Crystal, Space group, Theory, Result
C16H28Cu4I4N4O2S2, "P-1, No. 2", r2SCAN+rVV10, elastic constant C11 25.8 GPa; elastic constant C12 8.4 GPa; elastic constant C13 11.5 GPa; elastic constant C22 20.1 GPa; elastic constant C23 8.5 GPa; elastic constant C33 25.9 GPa
Y2RhPt, "Fm-3m, No. 225", r2SCAN, unscreened plasma energy of the conduction electrons 6.34 eV; lowest bulk plasmon energy 10.72 eV; quasi-static Q_LSPR (−ε1/ε2) at 633 nm 0.63; solar absorptance αs (opaque) 37 %; daylight transmission at 10 nm thickness 44 %; average interband contribution to Im(ε) in the 800–2500 nm range 21